Q: What does PBEsol on r²SCAN+rVV10 geometries give for a shorted capacitor of polar (Pca21) Hf0.5Zr0.5O2 (001) between Mo(110) electrodes (8 cation planes thick, ordered alloy, bcc Mo strained to fit the film, abrupt single-domain model, polarization counted from cubic fluorite, with La in place of all the outermost cations and 1/2 O removed for each outermost cation at its top interface, polarized away from the top interface) (remark: the same calculation in HSE06 missed its lab check)?
A: The Φ_n (P pointing away from the interface) is 1.98 eV, the electron barrier height for polarization directed toward the interface is 1.20 eV, the depth of the valence-band maximum below the electrode Fermi level (P away from the interface) is 2.05 eV and the E_F − E_V at the interface that the polarisation points towards is 2.83 eV.

Q: What does HSE06 band edges on the r²SCAN+rVV10 line-up give for a short-circuited NbN(111)/GaN(0001)/NbN(111) capacitor with a wurtzite film and Nb-terminated electrodes (8 cation layers thick, rock-salt NbN strained to match the film, single domain) (remark: this method missed its lab check; an interface reacted; a band edge is near the Fermi level in r2SCAN+rVV10, so carriers may spill into the film; in GaN, electron barriers came out too high and hole barriers too low)?
A: The Φ_n (P pointing away from the interface) is 1.02 eV, the electron barrier height for polarization directed toward the interface is 0.56 eV, the depth of the valence-band maximum below the electrode Fermi level (P away from the interface) is 2.25 eV and the E_F − E_V at the interface that the polarisation points towards is 2.72 eV.

Task: estimate the HSE06 band edges on the r²SCAN+rVV10 line-up result for a metal-ferroelectric-metal stack of (001)-oriented P4mm PbZr₀.₅Ti₀.₅O₃ and Pt(001) electrodes at zero bias (17 cation planes thick, ending in PbO, ordered alloy, fcc Pt strained to fit the film, abrupt single-domain model) (remark: this method missed its lab check).
Answer: Φ_n (P pointing away from the interface) 2.21 eV, electron barrier height for polarization directed toward the interface 1.74 eV, depth of the valence-band maximum below the electrode Fermi level (P away from the interface) 1.33 eV and E_F − E_V at the interface that the polarisation points towards 1.79 eV

Task: estimate the PBEsol with a finer k-mesh on r²SCAN+rVV10 geometries result for a TaN(001)/Pca2_1-HfO₂(001)/TaN(001) capacitor under short-circuit boundary conditions (t_FE = 8 cation layers, B1-TaN strained to the FE lattice, abrupt monodomain model, P vs. cubic fluorite) (remark: the same calculation in HSE06 missed its lab check; the electrode is strained by up to 6.4%; an electrode reconstructed).
Answer: Φ_n (P pointing away from the interface) 1.57 eV, electron barrier height for polarization directed toward the interface 0.89 eV, depth of the valence-band maximum below the electrode Fermi level (P away from the interface) 2.78 eV and E_F − E_V at the interface that the polarisation points towards 3.46 eV

Q: What does PBEsol with a finer k-mesh on r²SCAN+rVV10 geometries give for a short-circuited TaN(111)/Al₀.₇₅Sc₀.₂₅N(0001)/TaN(111) capacitor with a wurtzite film and N-terminated electrodes (8 cation layers thick, ordered alloy with minority cations in zigzag chains, rock-salt TaN strained to match the film, abrupt interfaces, single domain) (remark: the same calculation in HSE06 missed its lab check; an electrode reconstructed)?
A: The Φ_n (P pointing away from the interface) is 1.57 eV, the electron barrier height for polarization directed toward the interface is 1.96 eV, the depth of the valence-band maximum below the electrode Fermi level (P away from the interface) is 2.14 eV and the E_F − E_V at the interface that the polarisation points towards is 1.75 eV.

Task: estimate the PBEsol on r²SCAN+rVV10 geometries result for the short-circuited Ru(0001)/Pca2_1-Hf₀.₅Zr₀.₅O₂(111)/Ru(0001) heterostructure (6-cation-layer ordered-alloy film, hcp Ru coherently strained to it, single domain, abrupt interfaces, cubic fluorite as the polarization reference, 1/2 N added at the top contact per cation of the outermost layer, polarized downward) (remark: the same calculation in HSE06 missed its lab check).
Answer: Φ_n (P pointing away from the interface) 1.82 eV, electron barrier height for polarization directed toward the interface 1.75 eV, depth of the valence-band maximum below the electrode Fermi level (P away from the interface) 2.19 eV and E_F − E_V at the interface that the polarisation points towards 2.26 eV

Task: estimate the PBEsol on r²SCAN+rVV10 geometries result for a shorted capacitor of tetragonal (P4mm) PbTiO3 (001) between Pt(001) electrodes (25 cation planes thick, ending in PbO, fcc Pt strained to fit the film, abrupt single-domain model) (remark: the same calculation in HSE06 missed its lab check).
Answer: Φ_n (P pointing away from the interface) 1.05 eV, electron barrier height for polarization directed toward the interface 0.73 eV, depth of the valence-band maximum below the electrode Fermi level (P away from the interface) 0.64 eV and E_F − E_V at the interface that the polarisation points towards 0.96 eV

Q: What does LDA on r²SCAN+rVV10 geometries give for a Pca2_1 Hf₀.₅Zr₀.₅O₂(001) ferroelectric capacitor with Si-terminated CoSi₂(001) electrodes under short-circuit boundary conditions (thickness 6 cation planes, ordered alloy, CoSi₂ (fluorite structure) strained to the film, abrupt single-domain model, P relative to cubic fluorite) (remark: the same calculation in HSE06 missed its lab check; the electrode is strained by up to 5.1%; the film is so thin that its interfaces distort its middle)?
A: The Φ_n (P pointing away from the interface) is 1.23 eV, the electron barrier height for polarization directed toward the interface is 1.18 eV, the depth of the valence-band maximum below the electrode Fermi level (P away from the interface) is 2.81 eV and the E_F − E_V at the interface that the polarisation points towards is 2.86 eV.

Task: estimate the PBEsol with a finer k-mesh on r²SCAN+rVV10 geometries result for a NbN(001)/Pca2_1-Hf₀.₅Zr₀.₅O₂(001)/NbN(001) capacitor under short-circuit boundary conditions (thickness: 8 cation planes, alloy: ordered, electrodes: NbN (B1) strained to the film, model: abrupt single-domain, P reference: cubic fluorite) (remark: the same calculation in HSE06 missed its lab check; the electrode is strained by up to 6.6%; the film became distorted at an interface).
Answer: Φ_n (P pointing away from the interface) 1.83 eV, electron barrier height for polarization directed toward the interface 1.10 eV, depth of the valence-band maximum below the electrode Fermi level (P away from the interface) 2.20 eV and E_F − E_V at the interface that the polarisation points towards 2.93 eV

Task: estimate the PBEsol on r²SCAN+rVV10 geometries result for a short-circuited capacitor of tetragonal P4mm BaTiO₃(001) with Ru-terminated RuAl(001) electrodes (17 cation-containing layers, TiO₂ facing the electrodes, RuAl of CsCl type strained into registry with the film, atomically abrupt, monodomain) (remark: the same calculation in HSE06 missed its lab check; the electrode is strained by up to 5.9%; carriers spilled into the film in r2SCAN+rVV10, so barriers and fields reflect a pinned band edge, not the interface).
Answer: Φ_n (P pointing away from the interface) 0.45 eV, electron barrier height for polarization directed toward the interface -0.17 eV, depth of the valence-band maximum below the electrode Fermi level (P away from the interface) 1.36 eV and E_F − E_V at the interface that the polarisation points towards 1.98 eV

Q: What does TASK on r²SCAN+rVV10 geometries give for the short-circuited W(110)/Pca2_1-HfO₂(001)/W(110) heterostructure (6 cation layers in the film, W (bcc, Im-3m) strained to the film's in-plane lattice, sharp-interface monodomain model, P defined with respect to cubic fluorite) (remark: the same calculation in HSE06 missed its lab check; the film is so thin that its interfaces distort its middle)?
A: The Φ_n (P pointing away from the interface) is 2.38 eV, the electron barrier height for polarization directed toward the interface is 2.67 eV, the depth of the valence-band maximum below the electrode Fermi level (P away from the interface) is 3.52 eV and the E_F − E_V at the interface that the polarisation points towards is 3.23 eV.

Q: What does LDA on r²SCAN+rVV10 geometries give for a shorted SrRuO₃(001)/PbTiO₃(001)/SrRuO₃(001) MFM stack (tetragonal P4mm ferroelectric, RuO₂ electrode termination) (t_FE = 9 cation layers, PbO-terminated, cubic perovskite SrRuO₃ strained to the FE lattice, sharp interfaces, single domain) (remark: the same calculation in HSE06 missed its lab check; the film is so thin that its interfaces distort its middle; a band edge may be pinned at the Fermi level)?
A: The Φ_n (P pointing away from the interface) is 0.62 eV, the electron barrier height for polarization directed toward the interface is 0.07 eV, the depth of the valence-band maximum below the electrode Fermi level (P away from the interface) is 0.85 eV and the E_F − E_V at the interface that the polarisation points towards is 1.41 eV.

Q: What does PBEsol with a finer k-mesh on r²SCAN+rVV10 geometries give for a short-circuited TiN(111)/Al₀.₆₇Sc₀.₃₃N(0001)/TiN(111) capacitor with a wurtzite film and Ti-terminated electrodes (16 cation layers thick, ordered alloy with minority cations in zigzag chains, rock-salt TiN strained to match the film, abrupt interfaces, single domain) (remark: the same calculation in HSE06 missed its lab check; the electrode is strained by up to 5.6%)?
A: The Φ_n (P pointing away from the interface) is 0.47 eV, the electron barrier height for polarization directed toward the interface is 1.47 eV, the depth of the valence-band maximum below the electrode Fermi level (P away from the interface) is 2.39 eV and the E_F − E_V at the interface that the polarisation points towards is 1.39 eV.

Task: estimate the r²SCAN+rVV10 result for the short-circuited W(110)/Pca2_1-Hf₀.₅Zr₀.₅O₂(001)/W(110) heterostructure (8 cation planes thick, ordered alloy, bcc W strained to fit the film, single domain, polarization counted from cubic fluorite, with Si in place of all the outermost cations at its top interface, polarized toward the top interface) (remark: the same calculation in HSE06 missed its lab check).
Answer: Φ_n (P pointing away from the interface) 1.53 eV, electron barrier height for polarization directed toward the interface 1.23 eV, depth of the valence-band maximum below the electrode Fermi level (P away from the interface) 3.09 eV and E_F − E_V at the interface that the polarisation points towards 3.39 eV

Task: estimate the LDA on r²SCAN+rVV10 geometries result for the short-circuited V(110)/Pca2_1-ZrO₂(001)/V(110) heterostructure (8 cation layers in the film, V (bcc, Im-3m) strained to the film's in-plane lattice, sharp-interface monodomain model, P defined with respect to cubic fluorite) (remark: the same calculation in HSE06 missed its lab check; a band edge is near the Fermi level in r2SCAN+rVV10, so carriers may spill into the film).
Answer: Φ_n (P pointing away from the interface) 0.69 eV, electron barrier height for polarization directed toward the interface 0.22 eV, depth of the valence-band maximum below the electrode Fermi level (P away from the interface) 3.12 eV and E_F − E_V at the interface that the polarisation points towards 3.59 eV

Task: estimate the PBEsol on r²SCAN+rVV10 geometries result for a short-circuited metal-insulator-metal stack (metal: Pt(111), insulator: wurtzite Al₀.₆₇Sc₀.₃₃N(0001)) (single-domain film of 10 cation layers, minority cations ordered in zigzag chains, sharp interfaces, fcc Pt electrodes strained to the film lattice) (remark: the same calculation in HSE06 missed its lab check).
Answer: Φ_n (P pointing away from the interface) 1.56 eV, electron barrier height for polarization directed toward the interface 1.86 eV, depth of the valence-band maximum below the electrode Fermi level (P away from the interface) 1.28 eV and E_F − E_V at the interface that the polarisation points towards 0.98 eV

Task: estimate the PBEsol with a finer k-mesh on r²SCAN+rVV10 geometries result for a short-circuited metal-insulator-metal stack (metal: Pt(111), insulator: wurtzite AlN(0001)) (10 cation planes in the film, lattice mismatch taken up by straining the fcc platinum, sharp-interface monodomain model) (remark: the same calculation in HSE06 missed its lab check; an electrode reconstructed).
Answer: Φ_n (P pointing away from the interface) 2.97 eV, electron barrier height for polarization directed toward the interface 3.01 eV, depth of the valence-band maximum below the electrode Fermi level (P away from the interface) 1.26 eV and E_F − E_V at the interface that the polarisation points towards 1.21 eV

Task: estimate the r²SCAN+rVV10 result for a metal–insulator–metal stack (P42/nmc HfO₂ (100) film, TiN (111) electrodes with Ti termination, short-circuited) (8 cation planes thick, clamped to the polar phase's lattice, pseudocubic indices, fourfold axis in the plane along the polar phase's long axis, rock-salt TiN strained to fit the film, abrupt single-domain model) (remark: the same calculation in HSE06 missed its lab check).
Answer: conduction band offset from the electrode Fermi level, mean of both interfaces 0.82 eV and average p-type Schottky barrier height of the two interfaces 4.33 eV

Q: What does PBEsol with a finer k-mesh on r²SCAN+rVV10 geometries give for a short-circuited capacitor of tetragonal P4mm BaTiO₃(001) with Co-terminated CoAl(001) electrodes (17 cation-containing layers, TiO₂ facing the electrodes, CoAl of CsCl type strained into registry with the film, atomically abrupt, monodomain) (remark: the same calculation in HSE06 missed its lab check; carriers spilled into the film in r2SCAN+rVV10, so barriers and fields reflect a pinned band edge, not the interface)?
A: The Φ_n (P pointing away from the interface) is 0.43 eV, the electron barrier height for polarization directed toward the interface is -0.11 eV, the depth of the valence-band maximum below the electrode Fermi level (P away from the interface) is 1.38 eV and the E_F − E_V at the interface that the polarisation points towards is 1.92 eV.

Q: What does r²SCAN+rVV10 give for a polar Pca2_1 Hf₀.₅Zr₀.₅O₂(111) slab between the N faces of two WN(0001) electrodes shorted together (monodomain ordered-alloy ferroelectric 6 cation layers thick, NiAs-type WN constrained to its in-plane lattice, abrupt interfaces, polarization with respect to Fm-3m fluorite) (remark: the same calculation in HSE06 missed its lab check; an electrode reconstructed)?
A: The Φ_n (P pointing away from the interface) is 1.82 eV, the electron barrier height for polarization directed toward the interface is 2.41 eV, the depth of the valence-band maximum below the electrode Fermi level (P away from the interface) is 2.76 eV and the E_F − E_V at the interface that the polarisation points towards is 2.18 eV.

Q: What does LDA on r²SCAN+rVV10 geometries give for a shorted capacitor of wurtzite Zn0.67Mg0.33O (0001) between N-ended TiN(111) electrodes (8 cation planes thick, ordered alloy with zigzag chains of the rarer cation, rock-salt TiN strained to fit the film, abrupt single-domain model) (remark: the same calculation in HSE06 missed its lab check; the electrode is strained by up to 6.1%; an electrode reconstructed; a band edge is near the Fermi level in r2SCAN+rVV10, so carriers may spill into the film)?
A: The Φ_n (P pointing away from the interface) is 0.01 eV, the electron barrier height for polarization directed toward the interface is 0.68 eV, the depth of the valence-band maximum below the electrode Fermi level (P away from the interface) is 1.64 eV and the E_F − E_V at the interface that the polarisation points towards is 0.96 eV.

Task: estimate the r²SCAN+rVV10 result for a short-circuited capacitor of tetragonal P4mm PbTiO₃(001) with Ir-terminated IrAl(001) electrodes (16 cation planes thick, ending in TiO2 below and PbO above, CsCl-type IrAl strained to fit the film, abrupt single-domain model, polarized away from the top interface) (remark: the same calculation in HSE06 missed its lab check; the electrode is strained by up to 8.3%; carriers spilled into the film in r2SCAN+rVV10, so barriers and fields reflect a pinned band edge, not the interface).
Answer: Φ_n (P pointing away from the interface) 0.64 eV, electron barrier height for polarization directed toward the interface -0.23 eV, depth of the valence-band maximum below the electrode Fermi level (P away from the interface) 1.37 eV and E_F − E_V at the interface that the polarisation points towards 2.24 eV

Q: What does PBEsol with a finer k-mesh on r²SCAN+rVV10 geometries give for a short-circuited metal-insulator-metal stack (metal: Rh(111), insulator: wurtzite ZnO(0001)) (8 cation planes in the film, lattice mismatch taken up by straining the fcc rhodium, sharp-interface monodomain model) (remark: the same calculation in HSE06 missed its lab check; carriers spilled into the film in r2SCAN+rVV10, so barriers and fields reflect a pinned band edge, not the interface)?
A: The Φ_n (P pointing away from the interface) is -0.57 eV, the electron barrier height for polarization directed toward the interface is 0.06 eV, the depth of the valence-band maximum below the electrode Fermi level (P away from the interface) is 1.28 eV and the E_F − E_V at the interface that the polarisation points towards is 0.64 eV.

Task: estimate the HSE06 band edges on the r²SCAN+rVV10 line-up result for a polar Pca2_1 ZrO₂(001) slab between two WSi₂(110) electrodes held at the same potential (8 cation planes thick, tetragonal WSi2 strained to fit the film, abrupt single-domain model, polarization counted from cubic fluorite) (remark: this method missed its lab check; the electrode is strained by up to 7.2%).
Answer: Φ_n (P pointing away from the interface) 1.78 eV, electron barrier height for polarization directed toward the interface 2.46 eV, depth of the valence-band maximum below the electrode Fermi level (P away from the interface) 3.79 eV and E_F − E_V at the interface that the polarisation points towards 3.11 eV

Q: What does r²SCAN+rVV10 give for the short-circuited Ni(110)/Pca2_1-Hf₀.₅Zr₀.₅O₂(001)/Ni(110) heterostructure (t_FE = 8 cation layers, ordered alloy, Ni (FCC) strained to match the FE, single domain, abrupt metal/FE interfaces, P = 0 for cubic fluorite) (remark: the same calculation in HSE06 missed its lab check)?
A: The Φ_n (P pointing away from the interface) is 1.88 eV, the electron barrier height for polarization directed toward the interface is 2.46 eV, the depth of the valence-band maximum below the electrode Fermi level (P away from the interface) is 2.74 eV and the E_F − E_V at the interface that the polarisation points towards is 2.16 eV.

Q: What does r²SCAN+rVV10 give for a short-circuited VN(111)/AlN(0001)/VN(111) capacitor with a wurtzite film and V-terminated electrodes (sharp-interface monodomain model, 8 cation planes, VN (NaCl prototype, Fm-3m) strained to the film's in-plane cell) (remark: the same calculation in HSE06 missed its lab check; the electrode is strained by up to 5.6%; an electrode reconstructed)?
A: The Φ_n (P pointing away from the interface) is 1.62 eV, the electron barrier height for polarization directed toward the interface is 2.99 eV, the depth of the valence-band maximum below the electrode Fermi level (P away from the interface) is 3.34 eV and the E_F − E_V at the interface that the polarisation points towards is 1.98 eV.

Task: estimate the RPBE on r²SCAN+rVV10 geometries result for a wurtzite AlN (0001) film sandwiched between short-circuited NiO₂-terminated LaNiO₃(001) electrodes (8 cation planes thick, cubic perovskite LaNiO3 strained to fit the film, single domain) (remark: the same calculation in HSE06 missed its lab check; an electrode reconstructed; an interface reacted; sensitive to spin).
Answer: Φ_n (P pointing away from the interface) 2.86 eV, electron barrier height for polarization directed toward the interface 3.02 eV, depth of the valence-band maximum below the electrode Fermi level (P away from the interface) 1.48 eV and E_F − E_V at the interface that the polarisation points towards 1.33 eV

Task: estimate the r²SCAN+rVV10 result for a metal-ferroelectric-metal stack of (001)-oriented P4mm BaTiO₃ and Pd(001) electrodes at zero bias (17 cation planes thick, ending in TiO2, fcc Pd strained to fit the film, abrupt single-domain model) (remark: the same calculation in HSE06 missed its lab check; carriers spilled into the film in r2SCAN+rVV10, so barriers and fields reflect a pinned band edge, not the interface).
Answer: Φ_n (P pointing away from the interface) 0.40 eV, electron barrier height for polarization directed toward the interface -0.25 eV, depth of the valence-band maximum below the electrode Fermi level (P away from the interface) 1.81 eV and E_F − E_V at the interface that the polarisation points towards 2.46 eV

Task: estimate the PBEsol on r²SCAN+rVV10 geometries result for a shorted SrVO₃(001)/BaTiO₃(001)/SrVO₃(001) MFM stack (tetragonal P4mm ferroelectric, VO₂ electrode termination) (t_FE = 17 cation layers, BaO-terminated, cubic perovskite SrVO₃ strained to the FE lattice, sharp interfaces, single domain) (remark: the same calculation in HSE06 missed its lab check; carriers spilled into the film in r2SCAN+rVV10, so barriers and fields reflect a pinned band edge, not the interface).
Answer: Φ_n (P pointing away from the interface) 0.37 eV, electron barrier height for polarization directed toward the interface -0.17 eV, depth of the valence-band maximum below the electrode Fermi level (P away from the interface) 1.44 eV and E_F − E_V at the interface that the polarisation points towards 1.98 eV

Q: What does PBEsol with a finer k-mesh on r²SCAN+rVV10 geometries give for a short-circuited HfN(111)/Al₀.₆₇Sc₀.₃₃N(0001)/HfN(111) capacitor with a wurtzite film and Hf-terminated electrodes (8 cation layers thick, ordered alloy with minority cations in zigzag chains, rock-salt HfN strained to match the film, abrupt interfaces, single domain) (remark: the same calculation in HSE06 missed its lab check; a band edge is near the Fermi level in r2SCAN+rVV10, so carriers may spill into the film)?
A: The Φ_n (P pointing away from the interface) is 0.49 eV, the electron barrier height for polarization directed toward the interface is 0.09 eV, the depth of the valence-band maximum below the electrode Fermi level (P away from the interface) is 2.20 eV and the E_F − E_V at the interface that the polarisation points towards is 2.61 eV.

Q: What does LDA on r²SCAN+rVV10 geometries give for a shorted capacitor of tetragonal (P4mm) BaTiO3 (001) between Pt(001) electrodes (9 cation planes thick, ending in BaO, fcc Pt strained to fit the film, abrupt single-domain model) (remark: the same calculation in HSE06 missed its lab check; the film is so thin that its interfaces distort its middle)?
A: The Φ_n (P pointing away from the interface) is 0.43 eV, the electron barrier height for polarization directed toward the interface is 0.61 eV, the depth of the valence-band maximum below the electrode Fermi level (P away from the interface) is 1.36 eV and the E_F − E_V at the interface that the polarisation points towards is 1.18 eV.

Task: estimate the r²SCAN+rVV10 result for a short-circuited CoSi₂(001)/AlN(0001)/CoSi₂(001) capacitor with a wurtzite film and Si-terminated electrodes (8-cation-plane slab, CoSi₂ of the fluorite type strained in plane to fit the ferroelectric, abrupt interfaces, no domain walls) (remark: the same calculation in HSE06 missed its lab check; an electrode reconstructed).
Answer: Φ_n (P pointing away from the interface) 1.52 eV, electron barrier height for polarization directed toward the interface 2.70 eV, depth of the valence-band maximum below the electrode Fermi level (P away from the interface) 3.43 eV and E_F − E_V at the interface that the polarisation points towards 2.25 eV